Simulation summary

With optB88-vdW//r2SCAN+rVV10, we obtain for the reaction O-H* + Hf(NMe2)4 → O-Hf(NMe2)3* + HNMe2 (Hf(NMe2)4 = tetrakis(dimethylamido)hafnium) at a full inhibitor layer of aniline (bound by aniline + OH* → C6H6N* + H2O; 4.2 per nm²), less one molecule per cell, on Cu2O(100) with 5.6 bridging OH per nm² (a model of copper's native oxide) (1.43 nm² cell) (remark: not checked against measurements) a transition-state energy (relative to the separated reactants) of 0.34 eV, an activation barrier (from the adsorbed state) of 1.51 eV, a reaction energy (from the separated reactants to the adsorbed products) of 0.03 eV and a reaction energy (from the separated reactants to the separated products) of -0.43 eV.
With ωB97M-V//ωB97X-D3(BJ), we obtain for the removal of OH from gaseous PO(OH) to leave PO (remark: not checked against measurements) a bond dissociation energy at 0 K of 4.80 eV.
With r2SCAN+rVV10, we obtain for the reaction Si-C + HF → Si-F + H-C of one molecule with one Si-C bond in amorphous SiOCN with 11% H (modelled as Si40O40N18C10H14) (at one 1.98 Å bond picked for a low transition state, with the attacked Si bonded to 2 O, 1 N and 1 C, and the leaving C to 2 H and 2 Si at angles of 97°, 109° and 140° to the bond) (remark: this method missed its lab check on reaction energies; the glass is a bond-switching model) a reaction energy (from the free gas and the empty glass, negative if favourable) of -3.47 eV.
With ωB97M-V//ωB97X-D3(BJ), we obtain for the O⁻ + RhCl⁺ ion-pair channel of gas-phase RhOCl under electron impact (remark: not checked against measurements; unsure, as CCSD(T) disagrees) a thermochemical threshold energy at 0 K of 11.08 eV.
With ωB97M-V//r2SCAN+rVV10, we obtain for an inhibitor layer of imidazole (bound by imidazole → imidazole*) on amorphous Al2O3 with 7.2 OH per nm² (1.11 nm² cell) (remark: r2SCAN+rVV10 missed its lab check on layers' densities and losses; one more molecule would fit; one patch of a glass that a learned potential made; the slab has a lower form) a saturation coverage (until sites run out or further molecules gain over 0.5 eV less than the first) of 1.8 molecules per nm².
With rev-vdW-DF2//r2SCAN+rVV10, we obtain for the ligand transfer F* + SiHCl(CH3)2 → Cl* + SiHF(CH3)2, which hands Cl to a top Al atom (originally bonded to 5 F) on five-coordinate site of α-AlF₃(01-12) (1.92 nm² cell) (remark: not checked against measurements; the ligand ends on another atom) a reaction energy (from the separated reactants to the separated products) of -0.01 eV and a desorption energy of the gaseous product of 0.69 eV.
With rev-vdW-DF2, we obtain for the bond scission of adsorbed CH₃C(C)CHC(C)CH₂ that gives CH₃C(C)CHC(C)CH* and H* on ruthenium (0001) a C-H distance in the transition state (breaking bond) of 1.68 Å, a magnitude of the transition state's imaginary frequency (rigid slab) of 842 cm-1, a net Bader charge on the adsorbate in the transition state of -1.27 e and a zero-point correction to the forward barrier of -0.18 eV.
Calculations on the gas-phase dissociative electron attachment e⁻ + OsOF2 → OsOF⁻ + F with r2SCAN-D4//ωB97X-D3(BJ) (remark: not checked against measurements) yield a thermochemical threshold energy at 0 K of 2.38 eV.
With DFT-r2SCAN, we obtain for indium- and lanthanum-codoped wurtzite AlN, with 4.17% and 4.17% of cation sites occupied, respectively (stress-free, one quasi-random Al44In2La2N48 cell) (remark: the same calculation in r2SCAN+rVV10 missed its lab check) an electromechanical coupling kt² of 5.9 %.
With ωB97X-D3(BJ), we obtain for the gas-phase TS for MoF₆ + Si(NH₂)(OSiH₃)₃ → Mo(NHSi(OSiH₃)₃)F₅ + HF (singlet path; second reactant: a molecular model of an amino group on oxide; surface modeled: silicon oxynitride) a H-F distance (forming bond) of 1.04 Å and a H-F Mayer bond order (forming bond) of 0.68.
Calculations on an O atom (neighbours Ga at 1.86 Å (which has 4 O), Zn at 1.92 Å (4 O), In at 2.14 Å (6 O)) in amorphous 2:1:1 indium-gallium-zinc oxide (defect-free, quenched sample 6) with DFT-r2SCAN (remark: not checked against measurements; a learned potential made the glass) yield an initial-state O 1s binding-energy shift (relative to its element's mean in the defect-free film) of -0.13 eV.
With HSE06+rVV10 on r2SCAN+rVV10 geometries, we obtain for one nickel atom on an unsupported 1T-PtSe₂ monolayer with two selenium vacancies, one on each side, at the closest possible distance (remark: not checked against measurements) a barrier to pass through the sheet from where it lands of 0.96 eV.
With LAK on r2SCAN geometries, we obtain for an O atom (bonded to 1 In, 1 Ga and 2 Zn; 3.28 Å from the defect) at interstitial H (charge -1; as H on metal; nearest metals Zn at 1.6 Å, Zn at 1.7 Å, In at 2.7 Å, In at 3.4 Å and Ga at 3.6 Å) in amorphous In-Ga-Zn oxide (In:Ga:Zn = 5:1:6) (remark: such values missed their lab check; a learned potential made the glass; usually not the lowest form at this charge; includes a lasting rearrangement of the glass) a quadrupole coupling C_Q of ¹⁷O of 3.53 MHz.
Calculations on the reaction Ru(PhEt)(Et-chd) → Ru(PhEt)* + Et-chd (Ru(PhEt)(Et-chd) = (1-ethyl-1,4-cyclohexadiene)(ethylbenzene)ruthenium) at a full inhibitor layer of (dimethylamino)trimethylsilane (bound by SiMe3(NMe2) + H* → SiC3H9* + C2H7N; 2.8 per nm²), less one molecule per cell, on amorphous SiO₂ film surface with an areal OH density of 4.1/nm² (1.45 nm² cell) with HSE06-D3(BJ)//r2SCAN+rVV10 (remark: not checked against measurements; from a constrained structure, not a true saddle; one patch of a glass that a learned potential made; the constraint may raise the top; the slab has a lower form; the top is only rough) yield a transition-state energy (relative to the separated reactants) of 2.24 eV, an activation barrier (from the adsorbed state) of 3.18 eV and a shift of the transition-state energy by the inhibitor (inhibited less uninhibited surface, each at its best site) of 1.88 eV.
With harmonic transition-state theory on RPBE//rev-vdW-DF2, we obtain for the elementary step CH₃NH₂* + * → CH₃* + NH₂* on Ni(111) a log10 of the forward rate constant in s⁻¹ (200 °C) of -7.3, a log10 of the forward rate constant in s⁻¹ (300 °C) of -3.7, a log10 of the forward rate constant in s⁻¹ (400 °C) of -1.2, a log10 of the backward rate constant in s⁻¹ (300 °C, per site at unit coverages) of -1.9 and a log10 of the reaction probability per collision from the gas (300 °C) of -16.9.
Calculations on an O atom (neighbours Ga at 1.93 Å (which has 4 O), Zn at 1.97 Å (4 O), Ga at 2.01 Å (5 O), Zn at 2.19 Å (5 O)) in amorphous 2:1:3 indium-gallium-zinc oxide (defect-free, quenched sample 2) with r2SCAN ΔSCF (remark: not checked against measurements; a learned potential made the glass) yield a core-level O 1s binding-energy shift (relative to its element's mean in the defect-free film) of 0.47 eV.